{"formula": "F4Pd", "sg": "I4_1md", "case": "Ir substituting for Pd, 1 in 8", "xc": "DFT-r2SCAN", "remark": "doubtful: two programs disagree under PBEsol", "substitution energy [eV]": -1.26}
{"formula": "NbSe2", "sg": "P6_3/mmc", "case": "Sb substituting for Se (site 2 of 2), 1 in 32", "xc": "HSE06+D3(BJ)", "remark": "doubtful: the cells may differ in a second way, such as a distortion that only some of them made, so their differences needn't come from the stated change", "substitution energy [eV]": 1.67}
{"formula": "Al3SnSr2", "sg": "R-3m", "case": "Ca substituting for Sr, 1 in 8", "xc": "optB88-vdW", "remark": "doubtful: it includes the strain energy of another functional's geometry", "substitution energy [eV]": 0.08}
{"formula": "Mo2GaC MAX phase", "sg": "P63/mmc", "case": "S substituting for C, 1 in 8", "xc": "vdW-DF2", "substitution energy [eV]": 0.96}
{"formula": "In6N2P3Sb", "sg": "Pm", "case": "Si substituting for P (site 2 of 3), 1 in 6", "xc": "PET-OMat-S (machine-learned potential)", "substitution energy [eV]": 1.49}
{"formula": "RuN2", "sg": "Pnnm", "case": "Ni substituting for Ru, 1 in 8", "xc": "DFT-PBEsol", "substitution energy [eV]": 0.16}
{"formula": "Hg2OCl", "sg": "P-1", "case": "Ga substituting for Hg (2-fold site), 1 in 16", "xc": "r2SCAN+rVV10", "substitution energy [eV]": -1.18}
{"formula": "AsGa2In4N5", "sg": "P1", "case": "Si substituting for Ga (4-fold site), 1 in 4", "xc": "DFT (LDA)", "remark": "doubtful: it includes the strain energy of another functional's geometry", "substitution energy [eV]": -0.21}
{"formula": "Pd2Se3Tl", "sg": "P-3m1", "case": "Ge substituting for Tl, 1 in 6", "xc": "DFT-HSE06", "remark": "doubtful: it includes the strain energy of another functional's geometry", "substitution energy [eV]": 1.73}
{"formula": "MnN", "sg": "I4/mmm", "case": "B substituting for N, 1 in 16", "xc": "DFT-PBEsol", "substitution energy [eV]": 1.31}
{"formula": "V3Fe", "sg": "Pm-3n", "case": "Zn substituting for Fe, 1 in 8", "xc": "PET-OMat-S (machine-learned potential)", "substitution energy [eV]": 0.69}
{"formula": "Al2C3Ti5 MAX phase", "case": "Mg substituting for Al, 1 in 8", "xc": "PET-OMat-S (machine-learned potential)", "substitution energy [eV]": 1.11}
{"formula": "Ga5In3S4Se4", "sg": "P3m1", "case": "Bi substituting for Se (site 4 of 4), 1 in 12", "xc": "vdW-DF-C09", "remark": "doubtful: it includes the strain energy of another functional's geometry", "substitution energy [eV]": 2.31}
{"formula": "InBi", "sg": "P63mc", "case": "Te substituting for Bi, 1 in 18", "xc": "vdW-DF-cx", "remark": "doubtful: it includes the strain energy of another functional's geometry", "substitution energy [eV]": -0.30}
{"formula": "Nb3In", "sg": "Pm-3n", "case": "Mn substituting for Nb, 1 in 24", "xc": "DFT-HSE06", "remark": "doubtful: it includes the strain energy of another functional's geometry", "substitution energy [eV]": -0.18}
{"formula": "BCo2", "sg": "I4/mcm", "case": "Na substituting for Co, 1 in 16", "xc": "DFT-r2SCAN", "substitution energy [eV]": 3.37}
{"formula": "AuCa3Pd8", "sg": "R3m", "case": "Zn substituting for Au, 1 in 4", "xc": "DFT-PBEsol", "substitution energy [eV]": -0.07}
{"formula": "α-O5V2", "case": "Ta substituting for vanadium, 1 in 8", "xc": "DFT-PBEsol", "substitution energy [eV]": -1.38}
{"formula": "Sb2SnTe4", "sg": "R-3m", "case": "Tl substituting for Sn, 1 in 4", "xc": "MACE-MPA-0 (machine-learned potential)", "remark": "doubtful: it includes the strain energy of another functional's geometry", "substitution energy [eV]": 0.10}
{"formula": "A-La2O3", "case": "Se substituting for O (4-fold site), 1 in 27", "xc": "MACE-MPA-0+D3(BJ) (machine-learned potential)", "substitution energy [eV]": 5.01}
{"formula": "Pd2Si2Zr", "sg": "I4/mmm", "case": "Ge substituting for Si, 1 in 10", "xc": "DFT-HSE06", "substitution energy [eV]": 0.52}
{"formula": "As3In6P2Sb", "sg": "P1", "case": "Si substituting for P (site 1 of 2), 1 in 4", "xc": "BEEF-vdW", "remark": "doubtful: it includes the strain energy of another functional's geometry", "substitution energy [eV]": 1.33}
{"formula": "wurtzite-kesterite Ag2S4SiZn", "case": "As substituting for S (site 2 of 4), 1 in 16", "xc": "DFT-r2SCAN", "substitution energy [eV]": 2.02}
{"formula": "Ba2BiO6Ta", "sg": "C2/m", "case": "Cs substituting for Ba, 1 in 6", "xc": "optB88-vdW", "remark": "doubtful: it includes the strain energy of another functional's geometry", "substitution energy [eV]": 3.77}